Calculated properties

## amorphous Al2O3 with 7.2 OH per nm², reaction C2H2N3* + H2 → triazole + H* at a full inhibitor layer of 1,2,4-triazole (bound by triazole + OH* → C2H2N3* + H2O; 2.7 per nm²), 1.11 nm² cell, gas at 10 Pa
transition-state theory on optB88-vdW//r2SCAN+rVV10 results
remark: r2SCAN+rVV10 missed its lab check on layers' densities and losses; one patch of a glass that a learned potential made; the slab has a lower form
Arrhenius activation energy of the reaction from the adsorbed state (250 °C): 2.65 eV
log10 of the rate constant of the reaction from the adsorbed state in s⁻¹ (250 °C): -13.7
log10 of the reverse rate constant in s⁻¹ (250 °C): 6.8
Arrhenius activation energy of desorption of the gaseous product (250 °C): 0.81 eV
log10 of the rate constant of desorption of the gaseous product in s⁻¹ (250 °C): 10.4
log10 of the reaction probability per collision (250 °C): -28.1

## Si(100)-(2×1), with one NH2 and one H on each dimer, and every NH2 on the same side of the row, reaction N-H* + SiMe3(NMe2) → N-SiMe3* + HNMe2 (SiMe3(NMe2) = (dimethylamino)trimethylsilane), 1.18 nm² cell, gas at 10 Pa
transition-state theory on ωB97M-V//r2SCAN+rVV10 results
remark: r2SCAN+rVV10 missed its lab check on sticking probabilities
Arrhenius activation energy of the reaction from the adsorbed state (250 °C): 1.34 eV
log10 of the rate constant of the reaction from the adsorbed state in s⁻¹ (250 °C): -2.3
log10 of the reverse rate constant in s⁻¹ (250 °C): -4.0
log10 of the reaction probability per collision (250 °C): -14.6

## bare Ru(0001) surface, reaction HfCl4 → HfCl3* + Cl* at a full inhibitor layer of diethyl disulfide (bound by Et2S2 → 2 C2H5S*; 2.5 per nm²), 1.57 nm² cell, gas at 10 Pa
transition-state theory on r2SCAN+rVV10 results
remark: not checked against measurements; the inhibitors move aside, over an unknown barrier; the top may be a constrained point on the way into the layer; with estimated vibrations
Arrhenius activation energy of the reaction from the adsorbed state (250 °C): 0.99 eV
log10 of the prefactor of the reaction from the adsorbed state in s⁻¹ (250 °C): 13.1
log10 of the rate constant of the reaction from the adsorbed state in s⁻¹ (250 °C): 3.6
log10 of the reverse rate constant in s⁻¹ (250 °C): 1.1
log10 of the forward rate per site in s⁻¹, ignoring the reverse reaction (250 °C): -2.6

## bare W(110) surface, reaction MoCl5 → MoCl4* + Cl* at a full inhibitor layer of methanesulfonic acid (bound by MeSO3H → CH3SO3* + ½ H2; 6.1 per nm²), less one molecule per cell,, 1.48 nm² cell, gas at 10 Pa
transition-state theory on optB88-vdW//r2SCAN+rVV10 results
remark: not checked against measurements; from a constrained structure, not a true saddle; the inhibitors move aside, over an unknown barrier; with estimated vibrations
Arrhenius activation energy of the reaction from the adsorbed state (400 °C): 2.48 eV
log10 of the rate constant of the reaction from the adsorbed state in s⁻¹ (400 °C): -5.4
log10 of the reverse rate constant in s⁻¹ (400 °C): -3.0
log10 of the forward rate per site in s⁻¹, ignoring the reverse reaction (400 °C): -5.4

## methylated amorphous SiO2 (a model of SiOCH), with 2.8 Si-CH3 and 1.4 OH per nm², reaction O-H* + SiH4 → O-SiH3* + H2, 1.45 nm² cell, gas at 10 Pa
transition-state theory on optB88-vdW//r2SCAN+rVV10 results
remark: r2SCAN+rVV10 missed its lab check on sticking probabilities; one patch of a glass that a learned potential made; the slab may have a lower form
Arrhenius activation energy of the reaction from the adsorbed state (250 °C): 1.62 eV
log10 of the rate constant of the reaction from the adsorbed state in s⁻¹ (250 °C): -4.2
log10 of the reverse rate constant in s⁻¹ (250 °C): -13.3
log10 of the reaction probability per collision (250 °C): -15.0

## amorphous Si3N4 with 4.3 NH2 and 4.3 NH per nm², reaction [C5H9O2]* + Ru(EtCp)2 → EtCp* + [C5H9O2]Ru(EtCp) (Ru(EtCp)2 = bis(ethylcyclopentadienyl)ruthenium) at a full inhibitor layer of pivalic acid (bound by tBuCOOH + NH2* → C5H9O2* + NH3; 3.4 per nm²), 1.16 nm² cell, gas at 10 Pa
transition-state theory on ωB97M-V//r2SCAN+rVV10 results
remark: not checked against measurements; from a constrained structure, not a true saddle; its edge-sharing tetrahedra may be unusually reactive; one patch of a glass that a learned potential made; other bonds change too; the slab has a lower form; with estimated vibrations
Arrhenius activation energy of the reaction from the adsorbed state (250 °C): 9.37 eV
log10 of the rate constant of the reaction from the adsorbed state in s⁻¹ (250 °C): -77.3
log10 of the reaction probability per collision (250 °C): -89.6

## bare C54-TiSi2(001), reaction aniline → NHPh* + H* (by N-H scission, with further changes of bonds), 1.57 nm² cell, gas at 10 Pa
transition-state theory on rev-vdW-DF2//r2SCAN+rVV10 results
remark: this method missed its lab check on sticking probabilities; includes a rearrangement of the surface; other bonds change too; the slab has a lower form
Arrhenius activation energy of the reaction from the adsorbed state (250 °C): 0.78 eV
log10 of the rate constant of the reaction from the adsorbed state in s⁻¹ (250 °C): 5.0

## bare Pt(111) surface, reaction MoOF4 → MoF4* + O*, 1.07 nm² cell, gas at 10 Pa
transition-state theory on r2SCAN+rVV10 results
remark: this method missed its lab check on sticking probabilities; its electronic state is in doubt; with estimated vibrations
Arrhenius activation energy of the reaction from the adsorbed state (250 °C): 1.12 eV
log10 of the prefactor of the reaction from the adsorbed state in s⁻¹ (250 °C): 12.1
log10 of the rate constant of the reaction from the adsorbed state in s⁻¹ (250 °C): 1.3
log10 of the reverse rate constant in s⁻¹ (250 °C): 6.0
log10 of the forward rate per site in s⁻¹, ignoring the reverse reaction (250 °C): -5.0

## non-crystalline HfO₂ with 6.7 surface OH groups per square nanometer, reaction [C4H9S]* + HfCp(NMe2)3 → NMe2* + [C4H9S]Hf(C5H5)(NMe2)2 (HfCp(NMe2)3 = (cyclopentadienyl)tris(dimethylamido)hafnium) at a full inhibitor layer of butanethiol (bound by BuSH + OH* → C4H9S* + H2O; 3.3 per nm²), 1.19 nm² cell, gas at 10 Pa
transition-state theory on HSE06-D3(BJ)//r2SCAN+rVV10 results
remark: not checked against measurements; from a constrained structure, not a true saddle; one patch of a glass that a learned potential made; with estimated vibrations
Arrhenius activation energy of the reaction from the adsorbed state (250 °C): 1.45 eV
log10 of the rate constant of the reaction from the adsorbed state in s⁻¹ (250 °C): -2.2
log10 of the reverse rate constant in s⁻¹ (250 °C): 3.6
log10 of the reaction probability per collision (250 °C): -13.9

## OH-terminated a-WO₃ (4.1 OH/nm²) as a model for tungsten native oxide, reaction [C4H12NSi]H* + Hf(NMe2)4 → [C4H12NSi]Hf(NMe2)3* + HNMe2 (Hf(NMe2)4 = tetrakis(dimethylamido)hafnium) at a full inhibitor layer of bis(dimethylamino)dimethylsilane (bound by SiMe2(NMe2)2 + 2 H* → SiC4H13N* + C2H7N; 2.0 per nm²), 1.46 nm² cell, gas at 10 Pa
transition-state theory on ωB97M-V//r2SCAN+rVV10 results
remark: not checked against measurements; a structure isn't fully relaxed; from a constrained structure, not a true saddle; one patch of a glass that a learned potential made; the reference layer relaxed to a lower form; with estimated vibrations
Arrhenius activation energy of the reaction from the adsorbed state (250 °C): 1.52 eV
log10 of the rate constant of the reaction from the adsorbed state in s⁻¹ (250 °C): -5.1

## clean TiN(100), reaction ZrCl4 → ZrCl3* + Cl*, 1.16 nm² cell, gas at 10 Pa
transition-state theory on r2SCAN+rVV10 results
remark: this method missed its lab check on sticking probabilities
Arrhenius activation energy of the reaction from the adsorbed state (250 °C): 1.49 eV
log10 of the prefactor of the reaction from the adsorbed state in s⁻¹ (250 °C): 13.4
log10 of the rate constant of the reaction from the adsorbed state in s⁻¹ (250 °C): -1.0
log10 of the reverse rate constant in s⁻¹ (250 °C): 11.5
log10 of the forward rate per site in s⁻¹, ignoring the reverse reaction (250 °C): -1.0

## hydroxylated monoclinic ZrO2(-111), with 4.5 bridging OH per nm², reaction O-H* + HfCl4 → O-HfCl3* + HCl at a full inhibitor layer of butanethiol (bound by BuSH + OH* → C4H9S* + H2O; 3.0 per nm²), less one molecule per cell,, 1.33 nm² cell, gas at 10 Pa
transition-state theory on r2SCAN+rVV10 results
remark: not checked against measurements; from a constrained structure, not a true saddle; the products lie above the transition state; with estimated vibrations
Arrhenius activation energy of the reaction from the adsorbed state (250 °C): 0.79 eV
log10 of the prefactor of the reaction from the adsorbed state in s⁻¹ (250 °C): 13.1
log10 of the rate constant of the reaction from the adsorbed state in s⁻¹ (250 °C): 5.5
log10 of the reaction probability per collision (250 °C): 0.0

## bare Mo(110) surface, reaction Mo(NtBu)2(NMe2)2 → Mo(NtBu)(NMe2)2* + NtBu* (Mo(NtBu)2(NMe2)2 = bis(tert-butylimido)bis(dimethylamido)molybdenum) at a full inhibitor layer of (dimethylamino)trimethylsilane (bound by SiMe3(NMe2) → SiC5H14N* + ½ H2; 2.0 per nm²), less one molecule per cell,, 1.54 nm² cell, gas at 10 Pa
transition-state theory on r2SCAN+rVV10 results
remark: not checked against measurements; the inhibitors move aside, over an unknown barrier; with estimated vibrations
Arrhenius activation energy of the reaction from the adsorbed state (250 °C): 0.51 eV
log10 of the prefactor of the reaction from the adsorbed state in s⁻¹ (250 °C): 13.1
log10 of the rate constant of the reaction from the adsorbed state in s⁻¹ (250 °C): 8.2
log10 of the reverse rate constant in s⁻¹ (250 °C): 7.0
log10 of the forward rate per site in s⁻¹, ignoring the reverse reaction (250 °C): 4.1

## non-crystalline Ta₂O₅ with 4.7 surface OH groups per square nanometer, reaction C5H7O2* + H2O → Hacac + OH* at a full inhibitor layer of acetylacetone (enol) (bound by Hacac + OH* → C5H7O2* + H2O; 3.1 per nm²), 1.27 nm² cell, gas at 10 Pa
transition-state theory on rev-vdW-DF2//r2SCAN+rVV10 results
remark: r2SCAN+rVV10 missed its lab check on layers' densities and losses; one patch of a glass that a learned potential made; the slab has a lower form; the top comes before the co-reactant splits; with estimated vibrations
Arrhenius activation energy of the reaction from the adsorbed state (250 °C): 0.41 eV
log10 of the rate constant of the reaction from the adsorbed state in s⁻¹ (250 °C): 8.1
log10 of the reverse rate constant in s⁻¹ (250 °C): 9.9
log10 of the reaction probability per collision (250 °C): -4.7

## bare Cu(111) surface, reaction SiH3(NiPr2) → C6H16NSi* + H* (by C-H scission; SiH3(NiPr2) = (diisopropylamino)silane) at a full inhibitor layer of aniline (bound by aniline → C6H6N* + ½ H2; 5.4 per nm²), 1.48 nm² cell, gas at 10 Pa
transition-state theory on optB88-vdW//r2SCAN+rVV10 results
remark: not checked against measurements; a surface atom is drawn up, over an unknown barrier; from a constrained structure, not a true saddle; with estimated vibrations
Arrhenius activation energy of the reaction from the adsorbed state (250 °C): 3.07 eV
log10 of the rate constant of the reaction from the adsorbed state in s⁻¹ (250 °C): -17.2
log10 of the reaction probability per collision (250 °C): -30.3

## amorphous Si₂N₂O with surface coverages of 1.7 nm⁻² for NH₂, 3.4 nm⁻² for OH and 3.4 nm⁻² for NH, reaction O-H* + SiH3Me → O-SiH2Me* + H2 (SiH3Me = methylsilane), 1.18 nm² cell, gas at 10 Pa
transition-state theory on HSE06-D3(BJ)//r2SCAN+rVV10 results
remark: r2SCAN+rVV10 missed its lab check on sticking probabilities; its edge-sharing tetrahedra may be unusually reactive; one patch of a glass that a learned potential made; the slab has a lower form
Arrhenius activation energy of the reaction from the adsorbed state (250 °C): 1.27 eV
log10 of the rate constant of the reaction from the adsorbed state in s⁻¹ (250 °C): -0.9
log10 of the reverse rate constant in s⁻¹ (250 °C): -7.2
log10 of the reaction probability per collision (250 °C): -12.4

## amorphous MoO₃ with 4.1 OH/nm² (model of the native oxide on Mo), reaction O-H* + HfCp2Cl2 → O-Hf(C5H5)2Cl* + HCl (HfCp2Cl2 = dichlorobis(cyclopentadienyl)hafnium), 1.46 nm² cell, gas at 10 Pa
transition-state theory on r2SCAN+rVV10 results
remark: this method missed its lab check on sticking probabilities; from a constrained structure, not a true saddle; one patch of a glass that a learned potential made; with estimated vibrations
Arrhenius activation energy of the reaction from the adsorbed state (250 °C): 0.03 eV
log10 of the prefactor of the reaction from the adsorbed state in s⁻¹ (250 °C): 13.0
log10 of the rate constant of the reaction from the adsorbed state in s⁻¹ (250 °C): 12.7
log10 of the reaction probability per collision (250 °C): 0.0